First-principles data

Al2Ni5Pt (I4/mmm) by HSE06 -> net spin moment 0.3 Bohr magnetons per atom
Hf5Co4Zn (P4/mmm), (110) surface, 4.4 Å film by HSE06 -> net spin moment 0.0 Bohr magnetons per atom
TiCo5 (Cmmm), (100) surface, 7.0 Å film by r2SCAN (remark: doubtful) -> net spin moment 1.2 Bohr magnetons per atom
Co2CuPt2 (Imm2), (110) face, 6.4 Å thick layer by r2SCAN -> net spin moment 0.9 Bohr magnetons per atom
GaMn2W (Fm-3m), (110) face, 4.1 Å thick layer by HSE06 (remark: doubtful: the cells may be in different spin or electronic states, so their differences needn't come from the stated change) -> net spin moment 1.3 Bohr magnetons per atom
FeZn4Zr5 (P4/mmm), (110) face, 9.2 Å thick layer by r2SCAN+rVV10 -> net spin moment 0.3 Bohr magnetons per atom
AgCo3Ni2 (P-6m2), (11-20) face, 6.4 Å thick layer by HISS (remark: doubtful: the cells may be in different spin or electronic states, so their differences needn't come from the stated change) -> net spin moment 1.3 Bohr magnetons per atom
Cu2Ge3O8 (C2/m), (100) face, 4.8 Å thick layer by HSE06 (remark: not the ground state) -> net spin moment 0.2 Bohr magnetons per atom
Al6Co2Ni3Ru (P2/m) by BLYP -> net spin moment 0.1 Bohr magnetons per atom
GaMnNiRh (F-43m), (110) face, 4.2 Å thick layer by HSE06 -> net spin moment 1.4 Bohr magnetons per atom
Fe5Ir (Cmmm) by LDA -> net spin moment 2.0 Bohr magnetons per atom
CoPt2 (I4/mmm), (110) face, 5.7 Å thick layer by r2SCAN -> net spin moment 1.0 Bohr magnetons per atom
CrCuO3SSr2 (P4/nmm) by r2SCAN+rVV10 -> net spin moment 0.4 Bohr magnetons per atom
CoPd, (0001)-cut slab, roughly 8 Å in thickness, a {111} face of the cubic parent, outermost palladium substituted with platinum by PBEsol+SOC -> net spin moment 1.0 Bohr magnetons per atom
Al5Fe4Ni (P4/mmm), (110) face, 8.1 Å thick layer by r2SCAN -> net spin moment 1.0 Bohr magnetons per atom
FeGeOSe (Pca21), nanosheet, 1 monolayer by BEEF-vdW (remark: not the ground state) -> net spin moment 1.0 Bohr magnetons per atom